DFT results

Crystal & Case & Method & Remark & Magnetic moment within the departing fragment's atomic spheres at 596.02 fs [μB] & Magnetic moment within the departing fragment's atomic spheres at 749.02 fs [μB] & Magnetic moment within the departing fragment's atomic spheres at 887.02 fs [μB] \\
\hline
(001) face of monoclinic HfO2, reconstructed while bare and then modified by replacing O with 2 Cl at 5.7 per nm² & recoil ejection of HfCl2 from the surface, single trajectory, 3.963 eV kick to the whole HfCl2 group along the outward normal (1 Hf-O and 2 Hf-Cl surface bonds, Hf 1.98 Å below the topmost atom), 1.06 nm² cell at 0 K, fragment taken as the kicked atoms with the ligands they carried, less any lost on the way & r2SCAN molecular dynamics & may be off, as the trajectory didn't conserve energy well & 0.00 & 0.00 & 0.00 \\